Calculations on the reaction [C4H7O]* + MoF6 → F* + [C4H7O]MoF5* at a full inhibitor layer of butanal (bound by butanal → C4H7O* + ½ H2; 5.6 per nm²), less one molecule per cell, on bare TiN(100) slab (at a gas pressure of 10 Pa, in a 1.78 nm² simulation cell) with transition-state theory on r2SCAN+rVV10 (remark: not checked against measurements; a lower path may exist; from a constrained structure, not a true saddle; the top may be a constrained point on the way into the layer; with estimated vibrations) yield a log10(ν / s⁻¹) of the reaction out of the adsorbed state at 400 °C of 14.6 and a log10 k_fwd (k_fwd in s⁻¹, adsorbed reactant) at 400 °C of -7.0.